Computed values

According to HISS, ZnFeOsTa [Imm2] has a density of states within about 0.4 eV of the Fermi level of 0.241 states/eV per atom, a spin polarisation near the Fermi level of 88.91 % and a largest spin moment on one atom of 3.329 μB.

At the r2SCAN meta-GGA level, Zn$_{2}$Sr$_{2}$Sb$_{2}$O [P6$_{3}$/mmc] shows a hole mass (harmonic mean over directions) of 0.159 m_e.

At the PET-OMat-S (machine-learned potential) level, TiSnS4 [I-4] shows an energy of formation of -0.69 eV per atom.

According to DFT-LDA, ZnCaCN [P4/nmm] has a density of states within about 0.2 eV of the Fermi level of 0.234 states/eV per atom.

At the HISS level, BaHgIn3 [I-4m2] (remark: without LO-TO splitting) shows a top optical phonon of 159 cm⁻¹.

According to r2SCAN meta-GGA, SiSn [Pnnm] has a bulk modulus of 64 GPa.

According to r²SCAN+SOC, Al$_{3}$InN$_{2}$P$_{2}$ [P3m1] has an energy of formation of -0.56 eV per atom.

At the r2SCAN meta-GGA level, Ca2NiPd [Fm-3m] shows an energy of formation of -0.26 eV per atom.

At the PET-OMAD-S (machine-learned potential) level, ZnCdCaS$_{3}$ [Cm] shows a lowest optical phonon at the zone centre (negative if imaginary) of 50.06 cm⁻¹.

At the PET-OMat-S (machine-learned potential) level, InSb-IV [Cmcm] (-1.2% uniaxial strain along [100]) shows an energy relative to the unstrained cell of 1.175 meV/atom and a uniaxial stress, positive in tension of -1.127 GPa.

At the GW (G₀W₀@HSE06) level, SrKAs [F$\bar{4}$3m] (using the KSrP cell parameters) shows a calculated smallest direct gap of 2.663 eV.

According to r²SCAN+D3(BJ)-ATM, AlIn3N2PAs [P1] has a volume of 18.8 Å³ per atom.

According to DFT-LDA, TaNaOCl$_{4}$ [C2] (biaxially strained by -1.6% in the (100) plane) has a calculated band gap of 2.54 eV.

According to GAM, Tl$_{4}$As$_{3}$Bi [P$\bar{4}$3m] (remark: without LO-TO splitting) has a top optical phonon of 138 cm⁻¹.

According to HSE06 hybrid DFT, BiRhMn [F$\bar{4}$3m] has a calculated band gap of 0.00 eV.

At the r2SCAN meta-GGA level, Ga$_{5}$P$_{3}$Sb$_{2}$ [Imm2] (remark: without LO-TO splitting) shows a top optical phonon of 375 cm⁻¹.

At the mBJ level, Zr$_{2}$HfO$_{6}$ [P$\bar{3}$1m] (remark: doubtful) shows a mean electron mass of 1.55 electron masses.

According to evGW0@r²SCAN, GaIn$_{3}$Se$_{4}$ [R3m] (+3% biaxial strain in (0001), no Poisson relaxation) has a calculated smallest direct gap of 0.787 eV.

At the r2SCAN meta-GGA level, SrBaAs$_{2}$ [P$\bar{6}$m2] shows a density of 4.585 g/cm³, a mean distance to the nearest neighbour of 2.936 Å, a lattice constant a of 4.962 Å, a lattice constant c of 6.366 Å and a mean distance from the Sr site to its 6 nearest neighbours of 3.143 Å.

According to r2SCAN meta-GGA, Co$_{3}$MnRh$_{2}$Ti$_{6}$ [I4mm] (remark: doubtful) has a volume of 13.7 Å³ per atom.

According to HSE06 hybrid DFT, Mg$_{2}$CdSeTe$_{2}$ [C222] has a lowest optical phonon at the zone centre (negative if imaginary) of 29.51 cm⁻¹.

According to GGA-PBEsol, Cd$_{3}$MgSe$_{2}$Te$_{2}$ [Cmm2] has a hole mass (harmonic mean over directions) of 0.216 m_e, a shear modulus (Hill average) of 14.10 GPa, a Young's modulus (Hill average) of 38.25 GPa, a Poisson's ratio (Hill average) of 0.356 and a longitudinal speed of sound in a polycrystal of 3.471 km/s.

At the r2SCAN meta-GGA level, K$_{2}$SeS [P6$_{3}$mc] shows a lattice constant a of 5.161 Å, a lattice constant c of 11.12 Å, a density of 2.450 g/cm³, a mean distance to the nearest neighbour of 2.778 Å, a shortest distance from S to its first shell of neighbours of 2.291 Å and a longest distance from S to its first shell of neighbours of 2.291 Å.

At the r2SCAN meta-GGA level, Sn$_{2}$AuSrSi [I4mm] shows an energy of formation of -0.41 eV per atom.